{"formula": "cubic diindium trioxide", "case": "point defect Ag_In, charge -1, spin 1/2, on the In site with 6 O at a mean 2.19 Å, about C2 symmetry, nucleus: In with 6 O at 2.13 to 2.25 Å, 3.43 Å from the atom with the most spin, mean of 2 alike", "xc": "r2SCAN on HSE06 geometries", "CQ(¹¹⁵In) [MHz]": 154, "Voronoi atomic spin population ρ [electrons]": -0.001}